ordered Sc0.5In0.5N (space group R-3m), +3% [0001] uniaxial strain; PBE; cell length a: 3.265 Å; lattice constant c: 16.22 Å; crystallographic density Dx: 6.245 g/cm3; average distance from each atom to its closest neighbor: 2.299 Å; shortest center-to-vertex distance in the In coordination polyhedron: 2.364 Å; maximum distance from In to its first-shell neighbors: 2.364 Å
LiZnC12 (space group P6/mmm), +1.6% biaxial strain in the (11-20) plane; PBE; DOS within ~0.4 eV of EF: 0.134 states/eV per atom; energy difference ΔE with respect to the unstrained lattice: 6.058 meV atom⁻¹; ⟨σ∥⟩ (tension positive): 4.372 GPa
InAl3N4 (space group P3m1); LDA; V/N: 11.4 Å³ per atom
K4HF3 (space group P4/mmm); SevenNet-0 (machine-learned potential); C44: 11.64 GPa
ordered In0.25Ga0.25Al0.5N (space group Pm), (001) plane strained biaxially by +2%, remaining dimensions unchanged; PBE; average distance from each atom to its closest neighbor: 1.959 Å; shortest center-to-vertex distance in the In coordination polyhedron: 2.127 Å; maximum distance from In to its first-shell neighbors: 2.199 Å
La3Si2 (space group P4/mbm), external pressure of 4 GPa; SevenNet-l3i5 (machine-learned potential); V/N: 26.3 Å³ per atom
TiWGe (space group P-62m); PET-OMAD-S (machine-learned potential); V/N: 15.4 Å³ per atom
In2N5Sc2Y (space group Imm2), (001) plane strained biaxially by +2%, remaining dimensions unchanged; PBEsol; hole effective mass mh* harmonically averaged over directions: 0.292 m0